DFT results

formula  symmetry  case  functional  remark  result
CuSbSe  Pnma  (011) surface  r²SCAN+rVV10  -  surface energy 0.5 J/m2
tetragonal SnHgMgSe4  No. 82  -  r²SCAN+rVV10  -  magnetic moment 0.0 μB/atom
Ca7In3O2  Cmmm  -  DFT-r2SCAN  -  density 3.85 g/cm³; energy above competing phases -4 meV/atom; cohesive energy 3.70 eV/atom; states at Fermi level 0.29 per eV per atom
tetragonal Pt2LaSi2(113)  No. 129  -  DFT-r2SCAN  -  surface energy 1.4 J/m2
rhombohedral Al3FeY2  No. 166  -  DFT-r2SCAN  -  density 4.48 g/cm³; energy above competing phases 23 meV/atom; cohesive energy 4.38 eV/atom; states at Fermi level 0.65 per eV per atom
HfZr4C5  R-3m  -  DFT-r2SCAN  -  shear modulus 176 GPa; Young's modulus 422 GPa
tetragonal Ir17CoMg36(110)  No. 123  -  DFT-r2SCAN  -  work function 4.2 eV
monoclinic Ga3RhEr2  No. 8  -  r²SCAN+rVV10  4f moments left out  magnetic moment 0.0 μB/atom
cubic CoFe7(110)  No. 229  -  RPBE  -  adsorption energy of O by RPBE -0.67 eV; adsorption energy of C by RPBE 1.26 eV; adsorption energy of C less that of O by RPBE 1.928 eV
orthorhombic Cu2Y5Te2  No. 64  -  r²SCAN+rVV10  -  volume 26 Å³/atom
rhombohedral Ga4Co2Tc(01-15)  No. 166  -  DFT-r2SCAN  -  adsorption energy of whole CH4 in r2SCAN -0.09 eV
trigonal Cd7MgO8  No. 156  -  DFT-r2SCAN  -  formation energy -1.4 eV/atom
tetragonal PdBaSi3(110)  No. 107  -  DFT-r2SCAN  -  surface energy 0.7 J/m2
Cu2ZnGeTeS3  Cm  Zr on Cu's site  the study of a defect (r²SCAN, against HSE06's band edges)  -  defect's formation energy in mid-gap, under the growth that favours it 3.44 eV
trigonal HfTe2(0001)  No. 164  -  vdW-DF3-opt2  -  work function 5.0 eV
monoclinic P4Se4  No. 14  -  r²SCAN+rVV10  -  shear modulus 9 GPa; Young's modulus 22 GPa